SrBa$_3$Na$_4$H$_{12}$ (Pm) by G₀W₀@r2SCAN -> minimum direct band gap E$_g$ (G0W0 on r2SCAN) 4.97 eV, energy difference between the lowest direct and fundamental quasiparticle gaps (G₀W₀, r²SCAN starting point) 0.00 eV
BiClF$_2$ (P-3m1), start: r²SCAN by G₀W₀@r2SCAN -> minimum direct band gap E$_g$ (G0W0 on r2SCAN) 4.59 eV, energy difference between the lowest direct and fundamental quasiparticle gaps (G₀W₀, r²SCAN starting point) 0.00 eV
beta-SnF$_2$ (P2$_1$2$_1$2$_1$), start: r²SCAN by G₀W₀@r2SCAN -> minimum direct band gap E$_g$ (G0W0 on r2SCAN) 6.16 eV, energy difference between the lowest direct and fundamental quasiparticle gaps (G₀W₀, r²SCAN starting point) 0.56 eV
Ba3(BO3)P (P63/mmc) by G₀W₀@r2SCAN -> minimum direct band gap E$_g$ (G0W0 on r2SCAN) 3.04 eV, energy difference between the lowest direct and fundamental quasiparticle gaps (G₀W₀, r²SCAN starting point) 0.15 eV
Hg$_3$Cl$_2$ (C2/m), start: r²SCAN by G₀W₀@r2SCAN -> minimum direct band gap E$_g$ (G0W0 on r2SCAN) 2.67 eV, energy difference between the lowest direct and fundamental quasiparticle gaps (G₀W₀, r²SCAN starting point) 0.31 eV
Sr(ClO2)(IO3) (Cm) by G₀W₀@r2SCAN -> minimum direct band gap E$_g$ (G0W0 on r2SCAN) 5.59 eV, energy difference between the lowest direct and fundamental quasiparticle gaps (G₀W₀, r²SCAN starting point) 0.39 eV
PtSiS (Pbca) by G₀W₀@r2SCAN -> minimum direct band gap E$_g$ (G0W0 on r2SCAN) 2.06 eV, energy difference between the lowest direct and fundamental quasiparticle gaps (G₀W₀, r²SCAN starting point) 0.26 eV
AgGaSe2 (P-4m2), start: r²SCAN by G₀W₀@r2SCAN -> minimum direct band gap E$_g$ (G0W0 on r2SCAN) 1.04 eV, energy difference between the lowest direct and fundamental quasiparticle gaps (G₀W₀, r²SCAN starting point) 0.00 eV; vs observed: AgGaSe2 (I-42d): band gap = 1.83 eV (direct)
g-C3N4 (P-6m2), start: r²SCAN by G₀W₀@r2SCAN -> minimum direct band gap E$_g$ (G0W0 on r2SCAN) 3.56 eV, energy difference between the lowest direct and fundamental quasiparticle gaps (G₀W₀, r²SCAN starting point) 0.00 eV
Al$_2$ZnS$_4$ (Fd-3m) by G₀W₀@r2SCAN -> minimum direct band gap E$_g$ (G0W0 on r2SCAN) 4.01 eV, energy difference between the lowest direct and fundamental quasiparticle gaps (G₀W₀, r²SCAN starting point) 0.03 eV
SrCd2O3 (R3m), start: r²SCAN by G₀W₀@r2SCAN -> minimum direct band gap E$_g$ (G0W0 on r2SCAN) 2.12 eV, energy difference between the lowest direct and fundamental quasiparticle gaps (G₀W₀, r²SCAN starting point) 0.00 eV
Zn2SnGeAs4 (I-4), start: r²SCAN by G₀W₀@r2SCAN -> minimum direct band gap E$_g$ (G0W0 on r2SCAN) 0.82 eV, energy difference between the lowest direct and fundamental quasiparticle gaps (G₀W₀, r²SCAN starting point) 0.00 eV